DFT results

Within DFT (PBE), monoclinic La2GeSiO7 [Cm] is found to have a mean distance from the La site to its 6 nearest neighbours of 2.434 Å.
Within DFT (PBEsol), monoclinic LaSc5GaN7 [Cm] is found to have a mean distance from the La site to its 6 nearest neighbours of 2.490 Å.
Within DFT (PBE), monoclinic NaLaSn2O6 [C2/m] is found to have a mean distance from the La site to its 6 nearest neighbours of 2.440 Å.
monoclinic Ba2LaTaO6 [C2/m] was studied in DFT (PBEsol), where its mean distance from the La site to its 6 nearest neighbours equals 2.372 Å.